Relaxed structures from a DFT study of the solute Pt on the (110) surface of Mo (Im-3m); unreconstructed, with the step along [1-11], on the vicinal (5 4 -1) surface with terraces 11.5 Å wide, one Pt per 8.1 Å of step

They can include metastable forms, forms that only their symmetry keeps from distorting, and reference structures, such as a clean host or a free molecule. Many lattices were held, and may come from another functional.

A slab (68 Mo and 1 Pt atoms), relaxed in PBEsol with the first 33 atoms held:
69
Lattice="8.1268 0 0 0 11.7039 0 0 0 24.6" pbc="T T F"
Mo 0.903 7.524 5.491
Mo 3.612 7.524 5.491
Mo 6.321 7.524 5.491
Mo 1.806 10.032 5.973
Mo 4.515 10.032 5.973
Mo 7.224 10.032 5.973
Mo 0 0.836 6.456
Mo 2.709 0.836 6.456
Mo 5.418 0.836 6.456
Mo 0.903 3.344 6.939
Mo 3.612 3.344 6.939
Mo 6.321 3.344 6.939
Mo 1.806 5.852 7.421
Mo 4.515 5.852 7.421
Mo 7.224 5.852 7.421
Mo 0 8.36 7.904
Mo 2.709 8.36 7.904
Mo 5.418 8.36 7.904
Mo 0.903 10.868 8.387
Mo 3.612 10.868 8.387
Mo 6.321 10.868 8.387
Mo 1.806 1.672 8.869
Mo 4.515 1.672 8.869
Mo 7.224 1.672 8.869
Mo 0 4.18 9.352
Mo 2.709 4.18 9.352
Mo 5.418 4.18 9.352
Mo 0.903 6.688 9.835
Mo 3.612 6.688 9.835
Mo 6.321 6.688 9.835
Mo 1.806 9.196 10.317
Mo 4.515 9.196 10.317
Mo 7.224 9.196 10.317
Mo 2.707 0.01 10.792
Mo 5.414 0.003 10.788
Mo 8.124 0.007 10.797
Mo 0.887 2.531 11.261
Mo 3.586 2.522 11.269
Mo 6.293 2.535 11.251
Mo 4.476 5.049 11.786
Mo 1.767 5.057 11.787
Mo 7.188 5.05 11.789
Mo 2.667 7.546 12.277
Mo 5.372 7.549 12.271
Mo 8.074 7.545 12.283
Mo 0.909 10.025 12.678
Mo 3.599 10.046 12.735
Mo 6.32 10.045 12.756
Mo 1.789 0.831 13.237
Mo 4.511 0.828 13.208
Mo 7.206 0.88 13.157
Mo 2.68 3.358 13.69
Mo 5.391 3.351 13.692
Mo 8.104 3.36 13.692
Mo 0.895 5.887 14.222
Mo 3.6 5.89 14.224
Mo 6.318 5.868 14.223
Mo 7.192 8.326 14.583
Mo 1.783 8.422 14.554
Mo 4.517 8.393 14.584
Pt 8.113 10.904 15.039
Mo 5.344 10.838 15.079
Mo 2.771 10.938 15.096
Mo 3.64 1.639 15.526
Mo 6.373 1.631 15.468
Mo 1.003 1.724 15.559
Mo 1.793 4.118 15.932
Mo 4.528 4.083 15.905
Mo 7.236 4.088 15.92

A slab (68 Mo and 1 Pt atoms), relaxed in PBEsol with the first 33 atoms held:
69
Lattice="8.1268 0 0 0 11.7039 0 0 0 24.6" pbc="T T F"
Mo 0.903 7.524 5.491
Mo 3.612 7.524 5.491
Mo 6.321 7.524 5.491
Mo 1.806 10.032 5.973
Mo 4.515 10.032 5.973
Mo 7.224 10.032 5.973
Mo 0 0.836 6.456
Mo 2.709 0.836 6.456
Mo 5.418 0.836 6.456
Mo 0.903 3.344 6.939
Mo 3.612 3.344 6.939
Mo 6.321 3.344 6.939
Mo 1.806 5.852 7.421
Mo 4.515 5.852 7.421
Mo 7.224 5.852 7.421
Mo 0 8.36 7.904
Mo 2.709 8.36 7.904
Mo 5.418 8.36 7.904
Mo 0.903 10.868 8.387
Mo 3.612 10.868 8.387
Mo 6.321 10.868 8.387
Mo 1.806 1.672 8.869
Mo 4.515 1.672 8.869
Mo 7.224 1.672 8.869
Mo 0 4.18 9.352
Mo 2.709 4.18 9.352
Mo 5.418 4.18 9.352
Mo 0.903 6.688 9.835
Mo 3.612 6.688 9.835
Mo 6.321 6.688 9.835
Mo 1.806 9.196 10.317
Mo 4.515 9.196 10.317
Mo 7.224 9.196 10.317
Mo 0.004 0.007 10.8
Mo 2.711 0.002 10.791
Mo 5.423 0.005 10.796
Mo 0.887 2.527 11.258
Mo 3.591 2.519 11.259
Mo 6.302 2.524 11.26
Mo 4.457 5.043 11.779
Mo 7.179 5.045 11.776
Mo 1.74 5.06 11.802
Mo 2.662 7.538 12.29
Mo 5.382 7.538 12.271
Mo 8.086 7.539 12.251
Mo 0.908 10.037 12.747
Mo 3.618 10.041 12.728
Mo 6.329 10.022 12.724
Mo 1.813 0.839 13.22
Mo 4.525 0.826 13.204
Mo 7.236 0.839 13.216
Mo 5.395 3.349 13.676
Mo 2.685 3.351 13.676
Mo 8.102 3.378 13.68
Mo 3.597 5.862 14.211
Mo 6.249 5.867 14.161
Pt 0.789 6.056 14.498
Mo 1.904 8.446 14.592
Mo 4.555 8.378 14.578
Mo 7.264 8.353 14.582
Mo 0.004 10.891 15.042
Mo 5.423 10.893 15.045
Mo 2.713 10.9 15.081
Mo 0.974 1.704 15.546
Mo 3.636 1.656 15.52
Mo 6.365 1.698 15.501
Mo 1.895 4.061 15.897
Mo 4.545 4.091 15.916
Mo 7.214 4.167 15.865

A slab (68 Mo and 1 Pt atoms), relaxed in PBEsol with the first 33 atoms held:
69
Lattice="8.1268 0 0 0 11.7039 0 0 0 24.6" pbc="T T F"
Mo 0.903 7.524 5.491
Mo 3.612 7.524 5.491
Mo 6.321 7.524 5.491
Mo 1.806 10.032 5.973
Mo 4.515 10.032 5.973
Mo 7.224 10.032 5.973
Mo 0 0.836 6.456
Mo 2.709 0.836 6.456
Mo 5.418 0.836 6.456
Mo 0.903 3.344 6.939
Mo 3.612 3.344 6.939
Mo 6.321 3.344 6.939
Mo 1.806 5.852 7.421
Mo 4.515 5.852 7.421
Mo 7.224 5.852 7.421
Mo 0 8.36 7.904
Mo 2.709 8.36 7.904
Mo 5.418 8.36 7.904
Mo 0.903 10.868 8.387
Mo 3.612 10.868 8.387
Mo 6.321 10.868 8.387
Mo 1.806 1.672 8.869
Mo 4.515 1.672 8.869
Mo 7.224 1.672 8.869
Mo 0 4.18 9.352
Mo 2.709 4.18 9.352
Mo 5.418 4.18 9.352
Mo 0.903 6.688 9.835
Mo 3.612 6.688 9.835
Mo 6.321 6.688 9.835
Mo 1.806 9.196 10.317
Mo 4.515 9.196 10.317
Mo 7.224 9.196 10.317
Mo 2.703 0.005 10.796
Mo 5.413 0.009 10.794
Mo 8.123 0.005 10.792
Mo 0.879 2.523 11.263
Mo 3.597 2.522 11.256
Mo 6.309 2.533 11.274
Mo 7.192 5.048 11.797
Mo 1.768 5.052 11.803
Mo 4.487 5.057 11.777
Mo 2.67 7.544 12.269
Mo 5.374 7.54 12.274
Mo 8.089 7.551 12.265
Mo 0.887 10.041 12.729
Mo 3.597 10.041 12.734
Mo 6.307 10.039 12.735
Mo 1.791 0.842 13.221
Mo 4.511 0.835 13.205
Mo 7.216 0.845 13.213
Mo 2.732 3.332 13.607
Mo 5.404 3.362 13.698
Mo 8.124 3.365 13.72
Mo 3.604 5.84 14.216
Mo 0.889 5.935 14.22
Mo 6.322 5.874 14.23
Mo 1.812 8.373 14.578
Mo 4.526 8.372 14.565
Mo 7.237 8.389 14.576
Mo 2.695 10.893 15.038
Mo 5.405 10.901 15.048
Mo 8.118 10.889 15.073
Mo 0.851 1.59 15.521
Mo 3.607 1.715 15.482
Mo 6.328 1.692 15.518
Pt 1.837 4.087 15.911
Mo 4.57 4.135 15.942
Mo 7.183 4.108 15.94

A slab (69 Mo and 1 Pt atoms), relaxed in PBEsol with the first 33 atoms held:
70
Lattice="8.1268 0 0 0 11.7039 0 0 0 24.6" pbc="T T F"
Mo 0.903 7.524 5.491
Mo 3.612 7.524 5.491
Mo 6.321 7.524 5.491
Mo 1.806 10.032 5.973
Mo 4.515 10.032 5.973
Mo 7.224 10.032 5.973
Mo 0 0.836 6.456
Mo 2.709 0.836 6.456
Mo 5.418 0.836 6.456
Mo 0.903 3.344 6.939
Mo 3.612 3.344 6.939
Mo 6.321 3.344 6.939
Mo 1.806 5.852 7.421
Mo 4.515 5.852 7.421
Mo 7.224 5.852 7.421
Mo 0 8.36 7.904
Mo 2.709 8.36 7.904
Mo 5.418 8.36 7.904
Mo 0.903 10.868 8.387
Mo 3.612 10.868 8.387
Mo 6.321 10.868 8.387
Mo 1.806 1.672 8.869
Mo 4.515 1.672 8.869
Mo 7.224 1.672 8.869
Mo 0 4.18 9.352
Mo 2.709 4.18 9.352
Mo 5.418 4.18 9.352
Mo 0.903 6.688 9.835
Mo 3.612 6.688 9.835
Mo 6.321 6.688 9.835
Mo 1.806 9.196 10.317
Mo 4.515 9.196 10.317
Mo 7.224 9.196 10.317
Mo 2.706 0.007 10.794
Mo 5.411 0.002 10.798
Mo 8.123 0 10.8
Mo 0.882 2.528 11.265
Mo 3.587 2.523 11.264
Mo 6.302 2.52 11.266
Mo 1.766 5.047 11.786
Mo 4.499 5.033 11.751
Mo 7.201 5.051 11.785
Mo 2.676 7.551 12.28
Mo 5.391 7.553 12.258
Mo 8.101 7.554 12.283
Mo 3.593 10.033 12.741
Mo 6.299 10.031 12.743
Mo 0.883 10.056 12.726
Mo 1.797 0.839 13.213
Mo 4.504 0.839 13.222
Mo 7.211 0.838 13.211
Mo 2.674 3.362 13.702
Mo 5.392 3.354 13.68
Mo 8.095 3.356 13.694
Mo 3.679 5.865 14.12
Mo 6.339 5.879 14.199
Mo 0.902 5.887 14.257
Mo 1.81 8.44 14.638
Mo 4.511 8.366 14.63
Mo 7.23 8.387 14.582
Mo 2.686 10.887 15.075
Mo 5.383 10.887 15.051
Mo 8.113 10.912 15.053
Mo 0.913 1.654 15.535
Mo 3.628 1.701 15.52
Mo 6.32 1.701 15.516
Mo 7.207 4.106 15.93
Mo 4.5 4.187 15.918
Mo 1.744 4.065 15.971
Pt 2.632 6.553 16.312

A slab (69 Mo and 1 Pt atoms), relaxed in PBEsol with the first 33 atoms held:
70
Lattice="8.1268 0 0 0 11.7039 0 0 0 24.6" pbc="T T F"
Mo 0.903 7.524 5.491
Mo 3.612 7.524 5.491
Mo 6.321 7.524 5.491
Mo 1.806 10.032 5.973
Mo 4.515 10.032 5.973
Mo 7.224 10.032 5.973
Mo 0 0.836 6.456
Mo 2.709 0.836 6.456
Mo 5.418 0.836 6.456
Mo 0.903 3.344 6.939
Mo 3.612 3.344 6.939
Mo 6.321 3.344 6.939
Mo 1.806 5.852 7.421
Mo 4.515 5.852 7.421
Mo 7.224 5.852 7.421
Mo 0 8.36 7.904
Mo 2.709 8.36 7.904
Mo 5.418 8.36 7.904
Mo 0.903 10.868 8.387
Mo 3.612 10.868 8.387
Mo 6.321 10.868 8.387
Mo 1.806 1.672 8.869
Mo 4.515 1.672 8.869
Mo 7.224 1.672 8.869
Mo 0 4.18 9.352
Mo 2.709 4.18 9.352
Mo 5.418 4.18 9.352
Mo 0.903 6.688 9.835
Mo 3.612 6.688 9.835
Mo 6.321 6.688 9.835
Mo 1.806 9.196 10.317
Mo 4.515 9.196 10.317
Mo 7.224 9.196 10.317
Mo 5.407 0 10.792
Mo 8.122 0.003 10.793
Mo 2.702 11.702 10.803
Mo 0.883 2.528 11.259
Mo 3.587 2.523 11.26
Mo 6.299 2.52 11.26
Mo 1.772 5.045 11.782
Mo 4.485 5.043 11.786
Mo 7.187 5.053 11.785
Mo 2.696 7.53 12.235
Mo 5.398 7.552 12.273
Mo 8.101 7.551 12.28
Mo 3.596 10.026 12.738
Mo 6.307 10.042 12.74
Mo 0.886 10.031 12.758
Mo 1.786 0.832 13.218
Mo 4.49 0.833 13.212
Mo 7.193 0.868 13.185
Mo 2.67 3.35 13.69
Mo 5.373 3.359 13.692
Mo 8.085 3.363 13.686
Mo 0.921 5.874 14.205
Mo 3.63 5.877 14.206
Mo 6.336 5.898 14.222
Mo 1.879 8.292 14.595
Mo 4.55 8.374 14.583
Mo 7.266 8.381 14.643
Mo 2.66 10.873 15.107
Mo 5.371 10.899 15.059
Mo 8.039 10.979 15.099
Mo 0.903 1.686 15.517
Mo 3.603 1.654 15.514
Mo 6.32 1.686 15.499
Mo 1.83 4.117 15.91
Mo 4.523 4.128 15.915
Mo 7.218 4.118 15.911
Pt 0.902 9.311 16.672
